Computed values

(100) SrNiGe2 surface in #65, 4.1 Å slab | HSE06 (remark: doubtful: it includes the strain energy of another functional's geometry) | surface energy γ 0.89 J/m2
(010) Cd2HgS2Se surface in #44, 8.4 Å slab | rev-vdW-DF2 (remark: doubtful: it includes the strain energy of another functional's geometry) | surface energy γ 0.40 J/m2
(110) TiW8 surface in #139, 20.1 Å slab | vdW-DF2 (remark: doubtful: it includes the strain energy of another functional's geometry) | surface energy γ 2.60 J/m2
(110) MgRuRhSi surface in #216, 10.5 Å slab | HSE06 (remark: doubtful: it includes the strain energy of another functional's geometry) | surface energy γ 1.97 J/m2
(010) RhCoCuAl3 surface in #38, 8.3 Å slab | r2SCAN | surface energy γ 1.62 J/m2
(11-20) Ti2CSb surface in #166, 9.6 Å slab | LDA (VWN) (remark: doubtful: it includes the strain energy of another functional's geometry) | surface energy γ 2.07 J/m2
V8Ni in I4/mmm, (100) surface, 8.7 Å film | r2SCAN (remark: doubtful: the cells may be in different spin or electronic states, so their differences needn't come from the stated change) | surface energy γ 3.13 J/m2
(110) La8AgCu2 surface in #12, 5.0 Å slab | N12 (remark: doubtful: it includes the strain energy of another functional's geometry) | surface energy γ 0.87 J/m2
(010) Y3FeAg surface in #11, 3.8 Å slab | SG4 (remark: doubtful: it includes the strain energy of another functional's geometry) | surface energy γ 1.17 J/m2
(0001) Cu3Si surface in #194, 8.1 Å slab | HSE06 (remark: doubtful: it includes the strain energy of another functional's geometry) | surface energy γ 1.09 J/m2
(11-20) La2Pd2SiAs surface in #187, 6.4 Å slab | PBEsol | surface energy γ 1.39 J/m2
(10-10) Mg3Y3AgZn2 surface in #189, 6.5 Å slab | HSE06 (remark: doubtful: it includes the strain energy of another functional's geometry) | surface energy γ 1.26 J/m2
(11-20) YbPt2B surface in #180, 8.9 Å slab | HISS (remark: doubtful: it includes the strain energy of another functional's geometry) | surface energy γ 1.57 J/m2
(10-11) Ag4Sn2Se5 surface in #166, 7.2 Å slab | HSE06 (remark: doubtful: it includes the strain energy of another functional's geometry) | surface energy γ 0.11 J/m2
(001) Nb4CrN5 surface in #87, 4.3 Å slab | HSE06 (remark: doubtful: it includes the strain energy of another functional's geometry) | surface energy γ 1.18 J/m2
MgGeN2 in I-42d, (110) surface, 8.3 Å film | r2SCAN | surface energy γ 1.94 J/m2
(100) CrP2 surface in #12, 10.6 Å slab | PET-OMat-S (machine-learned potential) | surface energy γ 1.28 J/m2
(100) Cs2HgClBr3 surface in #71, 8.2 Å slab | r2SCAN | surface energy γ 0.16 J/m2
(010) VMo4 surface in #12, 4.4 Å slab | HSE06 (remark: doubtful: it includes the strain energy of another functional's geometry) | surface energy γ 3.15 J/m2
(010) V9W surface in #11, 6.3 Å slab | HSE06 (remark: doubtful: it includes the strain energy of another functional's geometry) | surface energy γ 2.84 J/m2
(11-20) TlCdCrCl6 surface in #149, 6.5 Å slab | HSE06 | surface energy γ 0.19 J/m2
MgTi5N6 in C2/m, (010) surface, 4.5 Å film | PBEsol | surface energy γ 3.60 J/m2
(10-10) Ba2MgSn6 surface in #164, 18.0 Å slab | PBEsol | surface energy γ 0.48 J/m2
(001) RhPt8Pd2 surface in #12, 11.9 Å slab | PET-OMAD-S (machine-learned potential) | surface energy γ 2.02 J/m2
(11-20) KCaSbI6 surface in #149, 11.8 Å slab | AM05 (remark: doubtful: it includes the strain energy of another functional's geometry) | surface energy γ 0.15 J/m2
Zr5Se4 in I4/m, (110) surface, 14.6 Å film | r²SCAN+SOC (remark: doubtful: it includes the strain energy of another functional's geometry) | surface energy γ 0.56 J/m2
(001) Mn2Ge surface in #139, 18.4 Å slab | LDA (remark: doubtful: it includes the strain energy of another functional's geometry) | surface energy γ 1.09 J/m2
(100) LaRhGeO surface in #129, 10.3 Å slab | r2SCAN | surface energy γ 1.36 J/m2
(110) Ta4Ru5Zn surface in #123, 8.9 Å slab | r²SCAN+SOC (remark: doubtful: it includes the strain energy of another functional's geometry) | surface energy γ 2.23 J/m2
(100) Ta8Rh surface in #139, 9.7 Å slab | r2SCAN | surface energy γ 3.23 J/m2
(010) GaAl2AsSb2 surface in #8, 4.2 Å slab | r2SCAN | surface energy γ 0.54 J/m2
(11-20) Ba2PtGa surface in #160, 4.5 Å slab | HSE06 (remark: doubtful: it includes the strain energy of another functional's geometry) | surface energy γ 0.42 J/m2